First-principles data

Formula	Space group	System	Theory	Remark	Enthalpy difference with respect to the I-43d structure [meV atom⁻¹]
beta-Si3N4	P63/m, hexagonal	at 4 GPa, starting from the P63/m structure	LDA	doubtful: it includes the strain energy of another functional's geometry	-59.77